First-principles data

Within r2SCAN meta-GGA, F replacing O in rhombohedral perovskite AlLaO3 (in the q = +1 charge state) (remark: such values missed their lab check, which had only other elements) is found to have an initial-state Al 2p binding-energy shift from the perfect crystal (mean over 2 atoms 2.0 Å from the defect's centre) of 0.37 eV, an initial-state La 3d binding-energy shift from the perfect crystal (one atom 2.6 Å from the defect's centre) of 0.24 eV, an initial-state La 3d binding-energy shift from the perfect crystal (one atom 2.7 Å from the defect's centre) of 0.14 eV, an initial-state La 3d binding-energy shift from the perfect crystal (one atom 2.8 Å from the defect's centre) of 0.13 eV and an initial-state La 3d binding-energy shift from the perfect crystal (one atom 2.9 Å from the defect's centre) of 0.07 eV.
Within LDA on r²SCAN+rVV10 geometries, aluminum replacing hafnium paired with a vacancy of oxygen at the 180-degree domain wall on (010) in polar orthorhombic (Pca21) HfO2 (Pbca-like DW, reversed tetragonal mode, in-register polar layers, q = +1, pair at nonpolar parent positions (0, 0, 0) and (0.25, -0.25, -0.25), O site (CN = 3), A_DW = 53 Å² per pair, DW motion via the through-cation-plane O path) (remark: not checked against measurements) is found to have a barrier for the same area of wall without the defect of 0.840 eV.
Within r²SCAN with semicore states, a Zn atom (bonded to 4 O at 1.93 to 2.04 Å) in amorphous InGaZnO4 with a low mass density of 5.53 g cm⁻³ (defect-free, melt-quenched sample 8) (remark: such values missed their lab check; a learned potential made the glass) is found to have a quadrupole coupling C_Q of ⁶⁷Zn of 18.4 MHz.
Within CCSD(T) with measured sublimation enthalpies, the reaction 3/2 Zn(C2H5)2(g) + 1/2 [RhCl3]2(g) → Rh(s) + 3/2 ZnCl2(g) + 3/2 C2H4(g) + 3/2 C2H6(g) is found to have a reaction enthalpy at 298 K of -4.75 eV.